formula; method; remark; single-path hopping rate in the most favourable direction at 25 °C [s⁻¹]; single-path hopping rate in the most favourable direction at 100 °C [s⁻¹]; single-path hopping rate in the most favourable direction at 250 °C [s⁻¹]; single-path hopping rate in the most favourable direction at 400 °C [s⁻¹]
isolated Pt adatom on Au(111) under 3% biaxial tensile strain; transition-state theory on RPBE with r2SCAN+rVV10's prefactor; not checked against measurements; 2.1e+09; 8.8e+09; 4.4e+10; 1.1e+11
single Y adatom on the Ru(10-10) surface; transition-state theory on r2SCAN+rVV10 with PBEsol's prefactor; "this method missed its lab check on barriers; the slab's magnetism may be an artefact; only a scale, as the barrier is under 3 kT"; 5.2e+10; 9.3e+10; 1.8e+11; 2.6e+11
single Zr adatom on the Rh(111) surface; transition-state theory on PBEsol; the same calculation in r2SCAN+rVV10 missed its lab check on barriers; 1.8e+07; 1.9e+08; 2.8e+09; 1.2e+10
a single Fe adatom on monolayer WS2; transition-state theory on r2SCAN+rVV10; this method missed its lab check on barriers; 0.041; 30; 54000; 3.5e+06